{"formula": "Hf2GaO", "sg": "P63/mmc", "xc": "PBEsol", "elastic modulus C33 [GPa]": 231.1, "elastic modulus C44 [GPa]": 91.71, "Poisson's ratio νH in the Hill approximation": 0.294, "longitudinal sound velocity vl (polycrystalline) [km s⁻¹]": 4.663, "transverse sound velocity vt of the polycrystalline aggregate [km s⁻¹]": 2.519, "Debye temperature from elastic wave velocities [K]": 339.7}
{"formula": "Cs2VOF5", "sg": "I4mm, no. 107", "xc": "PBEsol", "elastic modulus C33 [GPa]": 24.02, "elastic modulus C44 [GPa]": 6.34, "Poisson's ratio νH in the Hill approximation": 0.333, "longitudinal sound velocity vl (polycrystalline) [km s⁻¹]": 2.498, "transverse sound velocity vt of the polycrystalline aggregate [km s⁻¹]": 1.249, "Debye temperature from elastic wave velocities [K]": 154.1}
{"formula": "Ti2CuPdGa2", "sg": "P-6m2, no. 187", "xc": "PBEsol", "elastic modulus C33 [GPa]": 208.3, "elastic modulus C44 [GPa]": 53.16, "Drude plasma energy ħω_p averaged over directions [eV]": 4.523, "ωp (basal plane) [eV]": 2.722, "c-axis Drude plasma frequency [eV]": 6.824, "⟨ρλ⟩ (orientational average) [10⁻¹⁶ Ω m²]": 9.387}
{"formula": "Pt2AuZn3", "sg": "P4/mmm, no. 123", "xc": "PBEsol", "elastic modulus C33 [GPa]": 197.8, "elastic modulus C44 [GPa]": 59.57, "Poisson's ratio νH in the Hill approximation": 0.367, "longitudinal sound velocity vl (polycrystalline) [km s⁻¹]": 4.032, "transverse sound velocity vt of the polycrystalline aggregate [km s⁻¹]": 1.851, "Debye temperature from elastic wave velocities [K]": 254.9}
{"formula": "ordered Ta0.5Nb0.5Ni2Al3", "sg": "I4/mmm, no. 139", "xc": "PBEsol", "elastic modulus C33 [GPa]": 207.9, "elastic modulus C44 [GPa]": 126.6, "Poisson's ratio νH in the Hill approximation": 0.289, "longitudinal sound velocity vl (polycrystalline) [km s⁻¹]": 6.306, "transverse sound velocity vt of the polycrystalline aggregate [km s⁻¹]": 3.432, "Debye temperature from elastic wave velocities [K]": 482.0}
{"formula": "Ir2ZnGa", "sg": "P4/mmm, no. 123", "xc": "PBEsol", "elastic modulus C33 [GPa]": 354.5, "elastic modulus C44 [GPa]": 120.3, "Poisson's ratio νH in the Hill approximation": 0.310, "longitudinal sound velocity vl (polycrystalline) [km s⁻¹]": 4.918, "transverse sound velocity vt of the polycrystalline aggregate [km s⁻¹]": 2.582, "Debye temperature from elastic wave velocities [K]": 360.9}
{"formula": "SrMo2Si2C", "sg": "P4/mmm, no. 123", "xc": "PBEsol", "elastic modulus C33 [GPa]": 233.5, "elastic modulus C44 [GPa]": 89.11, "Drude plasma energy ħω_p averaged over directions [eV]": 3.618, "ωp (basal plane) [eV]": 4.070, "c-axis Drude plasma frequency [eV]": 2.477, "⟨ρλ⟩ (orientational average) [10⁻¹⁶ Ω m²]": 16.41}
{"formula": "TaNiCuSi2", "sg": "I-4m2, no. 119", "xc": "SG4", "elastic modulus C33 [GPa]": 298.4, "elastic modulus C44 [GPa]": 89.53, "Poisson's ratio νH in the Hill approximation": 0.336, "longitudinal sound velocity vl (polycrystalline) [km s⁻¹]": 5.725, "transverse sound velocity vt of the polycrystalline aggregate [km s⁻¹]": 2.845, "Debye temperature from elastic wave velocities [K]": 405.5}
{"formula": "LiAgAl2Se4", "sg": "I-4, no. 82", "xc": "PBEsol", "elastic modulus C33 [GPa]": 61.01, "elastic modulus C44 [GPa]": 24.82, "Poisson's ratio νH in the Hill approximation": 0.337, "longitudinal sound velocity vl (polycrystalline) [km s⁻¹]": 4.112, "transverse sound velocity vt of the polycrystalline aggregate [km s⁻¹]": 2.040, "Debye temperature from elastic wave velocities [K]": 238.2}
{"formula": "ordered Zr2In0.5Ga0.5", "sg": "I422, no. 97", "xc": "PBEsol", "elastic modulus C33 [GPa]": 174.6, "elastic modulus C44 [GPa]": 74.54, "Drude plasma energy ħω_p averaged over directions [eV]": 3.707, "ωp (basal plane) [eV]": 3.269, "c-axis Drude plasma frequency [eV]": 4.454, "⟨ρλ⟩ (orientational average) [10⁻¹⁶ Ω m²]": 13.50}
{"formula": "LaYCu2Ge2", "sg": "P-3m1", "xc": "PBEsol", "elastic modulus C33 [GPa]": 109.6, "elastic modulus C44 [GPa]": 60.69, "Drude plasma energy ħω_p averaged over directions [eV]": 2.684, "ωp (basal plane) [eV]": 3.009, "c-axis Drude plasma frequency [eV]": 1.869, "⟨ρλ⟩ (orientational average) [10⁻¹⁶ Ω m²]": 31.34}
{"formula": "chalcopyrite CuGaSe2", "sg": "I-42d", "case": "at 2 GPa", "measured": "CuGaSe2 (chalcopyrite, I-42d) at ambient pressure: Debye temperature 275 K", "xc": "PBEsol", "elastic modulus C33 [GPa]": 104.5, "elastic modulus C44 [GPa]": 42.32, "Poisson's ratio νH in the Hill approximation": 0.330, "longitudinal sound velocity vl (polycrystalline) [km s⁻¹]": 4.581, "transverse sound velocity vt of the polycrystalline aggregate [km s⁻¹]": 2.307, "Debye temperature from elastic wave velocities [K]": 279.3}
{"formula": "NaGaAsH", "sg": "P3m1", "xc": "PBEsol", "elastic modulus C33 [GPa]": 34.21, "elastic modulus C44 [GPa]": 17.79, "Poisson's ratio νH in the Hill approximation": 0.221, "longitudinal sound velocity vl (polycrystalline) [km s⁻¹]": 4.159, "transverse sound velocity vt of the polycrystalline aggregate [km s⁻¹]": 2.490, "Debye temperature from elastic wave velocities [K]": 311.4}
{"formula": "Cu2InBTe4", "sg": "I-4", "xc": "PBEsol", "elastic modulus C33 [GPa]": 87.46, "elastic modulus C44 [GPa]": 36.22, "maximum zone-centre vibrational frequency of the computational cell [1/cm]": 479.9, "Poisson's ratio νH in the Hill approximation": 0.306, "longitudinal sound velocity vl (polycrystalline) [km s⁻¹]": 3.966, "transverse sound velocity vt of the polycrystalline aggregate [km s⁻¹]": 2.095}
{"formula": "Sr2HFCl2", "sg": "P-4m2, no. 115", "xc": "HSE12", "elastic modulus C33 [GPa]": 64.11, "elastic modulus C44 [GPa]": 26.87, "Poisson's ratio νH in the Hill approximation": 0.270, "longitudinal sound velocity vl (polycrystalline) [km s⁻¹]": 4.629, "transverse sound velocity vt of the polycrystalline aggregate [km s⁻¹]": 2.597, "Debye temperature from elastic wave velocities [K]": 318.5}
{"formula": "SrBaNI", "sg": "P-3m1", "xc": "vdW-DF-cx", "elastic modulus C33 [GPa]": 94.97, "elastic modulus C44 [GPa]": 27.53, "Poisson's ratio νH in the Hill approximation": 0.270, "longitudinal sound velocity vl (polycrystalline) [km s⁻¹]": 3.927, "transverse sound velocity vt of the polycrystalline aggregate [km s⁻¹]": 2.204, "Debye temperature from elastic wave velocities [K]": 239.4}
{"formula": "CaAuZn2Ge", "sg": "I4mm, no. 107", "xc": "PBEsol", "elastic modulus C33 [GPa]": 136.6, "elastic modulus C44 [GPa]": 29.52, "Poisson's ratio νH in the Hill approximation": 0.334, "longitudinal sound velocity vl (polycrystalline) [km s⁻¹]": 3.916, "transverse sound velocity vt of the polycrystalline aggregate [km s⁻¹]": 1.954, "Debye temperature from elastic wave velocities [K]": 245.1}
{"formula": "CaIr2SiGe", "sg": "I4mm, no. 107", "xc": "PBEsol", "elastic modulus C33 [GPa]": 222.5, "elastic modulus C44 [GPa]": 73.36, "Drude plasma energy ħω_p averaged over directions [eV]": 4.350, "ωp (basal plane) [eV]": 3.969, "c-axis Drude plasma frequency [eV]": 5.027, "⟨ρλ⟩ (orientational average) [10⁻¹⁶ Ω m²]": 17.78}
{"formula": "LaAgTe", "sg": "P4/nmm, no. 129", "xc": "PBEsol", "elastic modulus C33 [GPa]": 73.72, "elastic modulus C44 [GPa]": 1.48, "Poisson's ratio νH in the Hill approximation": 0.420}
{"formula": "CuInSnS4", "sg": "I-4, no. 82", "xc": "PBEsol", "elastic modulus C33 [GPa]": 55.14, "elastic modulus C44 [GPa]": 27.05, "Poisson's ratio νH in the Hill approximation": 0.268, "longitudinal sound velocity vl (polycrystalline) [km s⁻¹]": 3.706, "transverse sound velocity vt of the polycrystalline aggregate [km s⁻¹]": 2.087, "Debye temperature from elastic wave velocities [K]": 243.2}
{"formula": "Nb2CSb MAX phase", "xc": "PBEsol", "elastic modulus C33 [GPa]": 284.0, "elastic modulus C44 [GPa]": 121.8, "Poisson's ratio νH in the Hill approximation": 0.308, "longitudinal sound velocity vl (polycrystalline) [km s⁻¹]": 5.942, "transverse sound velocity vt of the polycrystalline aggregate [km s⁻¹]": 3.132, "Debye temperature from elastic wave velocities [K]": 418.0}
{"formula": "Rh4Ga3Ge", "sg": "P4/mmm, no. 123", "xc": "r2SCAN", "elastic modulus C33 [GPa]": 240.8, "elastic modulus C44 [GPa]": 58.43, "Poisson's ratio νH in the Hill approximation": 0.374, "longitudinal sound velocity vl (polycrystalline) [km s⁻¹]": 5.161, "transverse sound velocity vt of the polycrystalline aggregate [km s⁻¹]": 2.312, "Debye temperature from elastic wave velocities [K]": 324.4}
{"formula": "V3Re5", "sg": "P4/mmm, no. 123", "xc": "HSE06", "elastic modulus C33 [GPa]": 598.6, "elastic modulus C44 [GPa]": 177.0, "Poisson's ratio νH in the Hill approximation": 0.271, "longitudinal sound velocity vl (polycrystalline) [km s⁻¹]": 6.033, "transverse sound velocity vt of the polycrystalline aggregate [km s⁻¹]": 3.379, "Debye temperature from elastic wave velocities [K]": 466.0}
{"formula": "TiPdPt", "sg": "P6_3/mmc, no. 194", "xc": "PBEsol", "elastic modulus C33 [GPa]": 362.4, "elastic modulus C44 [GPa]": 32.84, "Drude plasma energy ħω_p averaged over directions [eV]": 4.477, "ωp (basal plane) [eV]": 4.262, "c-axis Drude plasma frequency [eV]": 4.880, "⟨ρλ⟩ (orientational average) [10⁻¹⁶ Ω m²]": 10.29}
{"formula": "PdNiSi", "sg": "P42/mmc", "xc": "GAM", "elastic modulus C33 [GPa]": 196.6, "elastic modulus C44 [GPa]": 62.99, "Poisson's ratio νH in the Hill approximation": 0.381, "longitudinal sound velocity vl (polycrystalline) [km s⁻¹]": 5.357, "transverse sound velocity vt of the polycrystalline aggregate [km s⁻¹]": 2.347, "Debye temperature from elastic wave velocities [K]": 326.9}
{"formula": "W3NbSi8", "sg": "P4/mmm, no. 123", "xc": "PBEsol", "elastic modulus C33 [GPa]": 519.3, "elastic modulus C44 [GPa]": 208.4, "Poisson's ratio νH in the Hill approximation": 0.178, "longitudinal sound velocity vl (polycrystalline) [km s⁻¹]": 7.218, "transverse sound velocity vt of the polycrystalline aggregate [km s⁻¹]": 4.519, "Debye temperature from elastic wave velocities [K]": 620.7}
{"formula": "CaMgGa3", "sg": "I-4m2", "xc": "PBEsol", "elastic modulus C33 [GPa]": 122.1, "elastic modulus C44 [GPa]": 41.88, "Drude plasma energy ħω_p averaged over directions [eV]": 4.721, "ωp (basal plane) [eV]": 5.161, "c-axis Drude plasma frequency [eV]": 3.686, "⟨ρλ⟩ (orientational average) [10⁻¹⁶ Ω m²]": 19.31}
{"formula": "VTiSiC3", "sg": "P3m1", "xc": "PBEsol", "elastic modulus C33 [GPa]": 363.8, "elastic modulus C44 [GPa]": 15.28, "Poisson's ratio νH in the Hill approximation": 0.384}
{"formula": "Ti4AlO2S", "sg": "P-6m2, no. 187", "xc": "HSE12s", "elastic modulus C33 [GPa]": 339.8, "elastic modulus C44 [GPa]": 146.1, "Poisson's ratio νH in the Hill approximation": 0.236, "longitudinal sound velocity vl (polycrystalline) [km s⁻¹]": 8.493, "transverse sound velocity vt of the polycrystalline aggregate [km s⁻¹]": 4.992, "Debye temperature from elastic wave velocities [K]": 716.9}
{"formula": "CdB2TiO6", "sg": "R-3, no. 148", "xc": "revPBE0", "elastic modulus C33 [GPa]": 159.8, "elastic modulus C44 [GPa]": 41.90, "Poisson's ratio νH in the Hill approximation": 0.304, "longitudinal sound velocity vl (polycrystalline) [km s⁻¹]": 7.144, "transverse sound velocity vt of the polycrystalline aggregate [km s⁻¹]": 3.794, "Debye temperature from elastic wave velocities [K]": 580.4}
{"formula": "NaGaSe2", "sg": "I4/mcm", "xc": "PBEsol", "elastic modulus C33 [GPa]": 103.6, "elastic modulus C44 [GPa]": 13.16, "maximum zone-centre vibrational frequency of the computational cell [1/cm]": 276.5, "Poisson's ratio νH in the Hill approximation": 0.294}
{"formula": "Zr4InN2S", "sg": "P-6m2, no. 187", "xc": "PBEsol", "elastic modulus C33 [GPa]": 274.3, "elastic modulus C44 [GPa]": 109.5, "Poisson's ratio νH in the Hill approximation": 0.270, "longitudinal sound velocity vl (polycrystalline) [km s⁻¹]": 6.267, "transverse sound velocity vt of the polycrystalline aggregate [km s⁻¹]": 3.516, "Debye temperature from elastic wave velocities [K]": 464.2}